DFT results

formula & symmetry & functional & result \\
\hline
Ti$_{5}$Ga$_{2}$C$_{3}$ & R-3m, #166 & r²SCAN & ratio of absorption cross-section to particle volume for a small sphere suspended in water at wavelengths of 400 to 700 nm 13 μm²/μm³; ratio of absorption cross-section to particle volume for a small sphere suspended in water at wavelengths of 700 to 1350 nm 5.4 μm²/μm³ \\
CaSbF$_{5}$ & Pbcm, #57 & r²SCAN & mean atoms-in-molecules (AIM) basin volume for Ca 11.7 Å3; mean atoms-in-molecules (AIM) basin volume for Sb 17.2 Å3; mean atoms-in-molecules (AIM) basin volume for F 13.5 Å3 \\
Hf$_{3}$Co$_{2}$NiGa$_{3}$ & P-62m, #189 & r²SCAN & Hf-5d N(E$_{F}$) per eV per Hf atom 0.55; Co-3d N(E$_{F}$) per eV per Co atom 0.60; Ni-3d N(E$_{F}$) per eV per Ni atom 0.36; Ga-4s N(E$_{F}$) per eV per Ga atom 0.014; Ga-4p N(E$_{F}$) per eV per Ga atom 0.34 \\
palladium dioxide & Cmce, #64 & r²SCAN+rVV10 & electron m* (∥ a) 0.68 m₀; m$_{e}$*[010] 1.0 m₀; electron effective mass along c 1.0 m₀ \\